| Formula | Symmetry | Method | Average of the 7 shortest interatomic distances from the Ba site [angstrom] |
|---|---|---|---|
| monoclinic BaVO3 | P2_1/m | GGA-PBEsol | 2.717 |